According to HSE, MgPtO3 [C2/m] has a calculated smallest direct band-gap energy Eg,dir of 3.66 eV.

According to HSE, Cs2HfWB2O9 [Pna2_1] has a calculated smallest direct band-gap energy Eg,dir of 5.66 eV.